Simulation summary

With r2SCAN+rVV10, we obtain for Cd1 K1 P1 S4 (space group I-4) a density-of-states mass of the electrons of 0.67 mₑ, an electron mass in the lightest direction of 0.54 mₑ, an electron mass in the heaviest direction of 0.76 mₑ, an electrons' distance to the next band at their edge of 1.46 eV, a density-of-states mass of the holes of 0.88 mₑ and a hole mass in the lightest direction of 0.78 mₑ. Calculations on Ca1 Ge2 O5 (space group P-1) with r²SCAN yield a density-of-states mass of the electrons of 0.36 mₑ, an electron mass in the lightest direction of 0.35 mₑ, an electron mass in the heaviest direction of 0.40 mₑ, an electrons' distance to the next band at their edge of 2.52 eV, a density-of-states mass of the holes of 6.07 mₑ and a hole mass in the lightest direction of 2.05 mₑ. Calculations on Ge1 Pb2 S4 (space group C2/c) with r2SCAN+rVV10 yield a density-of-states mass of the electrons of 1.79 mₑ, an electron mass in the lightest direction of 0.55 mₑ, an electron mass in the heaviest direction of 2.10 mₑ, an electrons' distance to the next band at their edge of 0.93 eV, a density-of-states mass of the holes of 1.73 mₑ and a hole mass in the lightest direction of 0.20 mₑ. With r²SCAN, we obtain for alpha-MgCl2 (space group R-3m) a density-of-states mass of the electrons of 0.39 mₑ, an electron mass in the lightest direction of 0.36 mₑ, an electron mass in the heaviest direction of 0.45 mₑ, an electrons' distance to the next band at their edge of 1.35 eV, a density-of-states mass of the holes in r2SCAN of 3.04 mₑ and a hole mass in the lightest direction of 0.67 mₑ. Calculations on Cl3 In1 Pb1 (space group R3c) with r²SCAN yield a density-of-states mass of the electrons of 4.576 mₑ, an electron mass in the lightest direction of 1.276 mₑ, an electron mass in the heaviest direction of 1.317 mₑ, an electrons' distance to the next band at their edge of 0.23 eV, a density-of-states mass of the holes of 2.927 mₑ and a hole mass in the lightest direction of 1.225 mₑ. With r²SCAN, we obtain for Ge1 Na1 P1 (space group P63mc) a density-of-states mass of the electrons of 1.062 mₑ, an electron mass in the lightest direction of 0.232 mₑ, an electron mass in the heaviest direction of 0.588 mₑ, an electrons' distance to the next band at their edge of 0.92 eV, a density-of-states mass of the holes of 3.076 mₑ and a hole mass in the lightest direction of 0.16 mₑ. With r²SCAN, we obtain for F4 K3 Tl1 (space group R3m) a density-of-states mass of the electrons of 2.01 mₑ, an electron mass in the lightest direction of 0.74 mₑ, an electron mass in the heaviest direction of 0.79 mₑ, an electrons' distance to the next band at their edge of 1.54 eV, a density-of-states mass of the holes of 0.64 mₑ and a hole mass in the lightest direction of 0.66 mₑ. Calculations on Cs2HgCdCl6 (space group Fm-3m) with r2SCAN+rVV10 yield a density-of-states mass of the electrons of 0.23 mₑ, an electron mass in the lightest direction of 0.23 mₑ, an electron mass in the heaviest direction of 0.23 mₑ, an electrons' distance to the next band at their edge of 5.00 eV, a density-of-states mass of the holes of 4.20 mₑ and a hole mass in the lightest direction of 0.67 mₑ. With r²SCAN, we obtain for ordered Mg0.5Zn0.5SnO3 (space group R3) a density-of-states mass of the electrons of 0.27 mₑ, an electron mass in the lightest direction of 0.28 mₑ, an electron mass in the heaviest direction of 0.28 mₑ, an electrons' distance to the next band at their edge of 4.21 eV, a density-of-states mass of the holes of 4.90 mₑ and a hole mass in the lightest direction of 3.09 mₑ. Calculations on Cu1 I1 (space group R-3m) with r2SCAN+D4 yield a density-of-states mass of the electrons of 0.26 mₑ, an electrons' least distance to the next band, among the states near their edge of 0.42 eV, an electron mass in the lightest direction of 0.26 mₑ, an electron mass in the heaviest direction of 0.30 mₑ, an electrons' distance to the next band at their edge of 0.49 eV and a density-of-states mass of the holes of 1.99 mₑ. Measurements on Cu1 I1 (F-43m) find an electron mass of 0.33 m_e (weighted average over directions). Calculations on In5Te6Cl3 (space group Pm) with r2SCAN+rVV10 yield a density-of-states mass of the electrons of 0.31 mₑ, an electron mass in the lightest direction of 0.18 mₑ, an electron mass in the heaviest direction of 0.61 mₑ, an electrons' distance to the next band at their edge of 0.40 eV, a density-of-states mass of the holes of 3.17 mₑ and a hole mass in the lightest direction of 0.32 mₑ. With r2SCAN+rVV10, we obtain for cubic K2Sn2O3 a density-of-states mass of the electrons of 2.46 mₑ, an electron mass in the lightest direction of 0.91 mₑ, an electron mass in the heaviest direction of 0.91 mₑ, an electrons' distance to the next band at their edge of 0.21 eV, a density-of-states mass of the holes of 0.24 mₑ and a hole mass in the lightest direction of 0.25 mₑ. Calculations on Cs1 P1 Zn1 (space group P4/nmm) with r2SCAN+rVV10 yield a density-of-states mass of the electrons of 0.37 mₑ, an electron mass in the lightest direction of 0.19 mₑ, an electron mass in the heaviest direction of 1.57 mₑ, an electrons' distance to the next band at their edge of 1.46 eV, a density-of-states mass of the holes of 2.94 mₑ and a hole mass in the lightest direction of 0.36 mₑ. With r²SCAN, we obtain for Ag1 Cl5 Pd1 Rb2 (space group P4/mmm) a density-of-states mass of the electrons of 0.505 mₑ, an electron mass in the lightest direction of 0.512 mₑ, an electron mass in the heaviest direction of 0.526 mₑ, an electrons' distance to the next band at their edge of 4.66 eV, a density-of-states mass of the holes of 0.982 mₑ and a hole mass in the lightest direction of 0.435 mₑ. With r2SCAN+rVV10, we obtain for HgVO3 (space group P-1) a density-of-states mass of the electrons of 3.00 mₑ, an electron mass in the lightest direction of 0.84 mₑ, an electron mass in the heaviest direction of 9.55 mₑ, an electrons' distance to the next band at their edge of 0.56 eV, a density-of-states mass of the holes of 2.99 mₑ and a hole mass in the lightest direction of 0.44 mₑ. With r2SCAN+rVV10, we obtain for Pt1 S1 Sn1 (space group P213) a density-of-states mass of the electrons of 4.34 mₑ, an electron mass in the lightest direction of 1.62 mₑ, an electron mass in the heaviest direction of 1.62 mₑ, an electrons' distance to the next band at their edge of 0.30 eV, a density-of-states mass of the holes of 2.16 mₑ and a hole mass in the lightest direction of 0.38 mₑ. Calculations on Sr6Si2NH (space group C2/m) with r²SCAN yield a density-of-states mass of the electrons of 0.37 mₑ, an electron mass in the lightest direction of 0.24 mₑ, an electron mass in the heaviest direction of 0.45 mₑ, an electrons' distance to the next band at their edge of 0.05 eV, a density-of-states mass of the holes of 0.43 mₑ and a hole mass in the lightest direction of 0.27 mₑ. Calculations on Cs1 Hg1 I6 Sc1 (space group I-4) with r2SCAN+rVV10 yield a density-of-states mass of the electrons of 0.78 mₑ, an electron mass in the lightest direction of 0.41 mₑ, an electron mass in the heaviest direction of 0.81 mₑ, an electrons' distance to the next band at their edge of 1.62 eV, a density-of-states mass of the holes of 6.15 mₑ and a hole mass in the lightest direction of 1.58 mₑ. With r²SCAN, we obtain for Bi1 Nb1 O4 (space group P2/c) a density-of-states mass of the electrons of 2.70 mₑ, an electron mass in the lightest direction of 0.62 mₑ, an electron mass in the heaviest direction of 4.05 mₑ, an electrons' distance to the next band at their edge of 0.72 eV, a density-of-states mass of the holes of 1.20 mₑ and a hole mass in the lightest direction of 0.45 mₑ. With r2SCAN+rVV10, we obtain for ordered Sn0.5Ge0.5S (space group Pmc21) a density-of-states mass of the electrons of 0.68 mₑ, an electron mass in the lightest direction of 0.33 mₑ, an electron mass in the heaviest direction of 0.63 mₑ, an electrons' distance to the next band at their edge of 0.59 eV, a density-of-states mass of the holes of 0.59 mₑ and a hole mass in the lightest direction of 0.35 mₑ. With r²SCAN, we obtain for Ba2Sn(BO3)2 (space group C2/m) a density-of-states mass of the electrons of 1.55 mₑ, an electron mass in the lightest direction of 0.64 mₑ, an electron mass in the heaviest direction of 2.07 mₑ, an electrons' distance to the next band at their edge of 1.10 eV, a density-of-states mass of the holes of 3.46 mₑ and a hole mass in the lightest direction of 0.62 mₑ. Calculations on ordered LiMg0.5Cd0.5Sb (space group I-42d) with r²SCAN yield a density-of-states mass of the electrons of 0.60 mₑ, an electron mass in the lightest direction of 0.33 mₑ, an electron mass in the heaviest direction of 0.37 mₑ, an electrons' distance to the next band at their edge of 0.12 eV, a density-of-states mass of the holes of 1.08 mₑ and a hole mass in the lightest direction of 0.40 mₑ. Calculations on Ca1 Cl5 Ge3 H1 (space group P3m1) with r²SCAN yield a density-of-states mass of the electrons of 0.29 mₑ, an electron mass in the lightest direction of 0.07 mₑ, an electrons' distance to the next band at their edge of 0.12 eV, a density-of-states mass of the holes of 1.29 mₑ, a hole mass in the lightest direction of 0.32 mₑ and a holes' distance to the next band at their edge of 0.00 eV. Calculations on Ag1 Ca1 O4 V1 (space group Cmcm) with r²SCAN yield a density-of-states mass of the electrons of 2.33 mₑ, an electron mass in the lightest direction of 1.20 mₑ, an electron mass in the heaviest direction of 2.47 mₑ, an electrons' distance to the next band at their edge of 0.42 eV, a density-of-states mass of the holes of 3.56 mₑ and a hole mass in the lightest direction of 1.28 mₑ. With r2SCAN+rVV10, we obtain for Cd2ZnTeO6 (space group P-1) a density-of-states mass of the electrons of 0.25 mₑ, an electron mass in the lightest direction of 0.25 mₑ, an electron mass in the heaviest direction of 0.26 mₑ, an electrons' distance to the next band at their edge of 3.14 eV, a density-of-states mass of the holes of 5.28 mₑ and a hole mass in the lightest direction of 1.20 mₑ. Calculations on As1 I1 Te1 (space group C2/m) with r2SCAN+rVV10 yield a density-of-states mass of the electrons of 0.47 mₑ, an electron mass in the lightest direction of 0.16 mₑ, an electron mass in the heaviest direction of 1.49 mₑ, an electrons' distance to the next band at their edge of 1.10 eV, a density-of-states mass of the holes of 1.20 mₑ and a hole mass in the lightest direction of 0.72 mₑ. With r2SCAN+rVV10, we obtain for Cl1 Ge1 Si1 (space group P-3m1) a density-of-states mass of the electrons of 3.27 mₑ, an electron mass in the lightest direction of 0.22 mₑ, an electron mass in the heaviest direction of 32.19 mₑ, an electrons' distance to the next band at their edge of 0.45 eV, a density-of-states mass of the holes of 1.38 mₑ and a hole mass in the lightest direction of 0.37 mₑ. Calculations on Be1 C1 N2 (space group Cc) with r2SCAN+rVV10 yield a density-of-states mass of the electrons of 2.62 mₑ, an electron mass in the lightest direction of 0.32 mₑ, an electron mass in the heaviest direction of 24.6 mₑ, an electrons' distance to the next band at their edge of 4.50 eV, a density-of-states mass of the holes of 2.94 mₑ and a hole mass in the lightest direction of 1.10 mₑ. Calculations on Al2 Ge2 Mg1 O8 (space group Cmce) with r²SCAN yield a density-of-states mass of the electrons of 0.38 mₑ, an electron mass in the lightest direction of 0.34 mₑ, an electron mass in the heaviest direction of 0.42 mₑ, an electrons' distance to the next band at their edge of 2.45 eV, a density-of-states mass of the holes of 6.50 mₑ and a hole mass in the lightest direction of 0.90 mₑ. With r²SCAN, we obtain for Hf1 N2 Sr1 (space group P4/nmm) a density-of-states mass of the electrons of 1.05 mₑ, an electron mass in the lightest direction of 0.24 mₑ, an electrons' distance to the next band at their edge of 0.74 eV, a density-of-states mass of the holes of 2.13 mₑ, a hole mass in the lightest direction of 0.48 mₑ and a hole mass in the heaviest direction of 10.23 mₑ. With r²SCAN, we obtain for ScGa3O6 (space group R3) a density-of-states mass of the electrons of 0.34 mₑ, an electron mass in the lightest direction of 0.33 mₑ, an electron mass in the heaviest direction of 0.38 mₑ, an electrons' distance to the next band at their edge of 1.87 eV, a density-of-states mass of the holes of 10.15 mₑ and a hole mass in the lightest direction of 2.99 mₑ. With r2SCAN+D4, we obtain for BiCl3 (space group Cmcm) a density-of-states mass of the electrons of 0.69 mₑ, an electrons' least distance to the next band, among the states near their edge of 0.92 eV, an electron mass in the lightest direction of 0.35 mₑ, an electron mass in the heaviest direction of 1.93 mₑ, an electrons' distance to the next band at their edge of 1.06 eV and a density-of-states mass of the holes of 9.22 mₑ.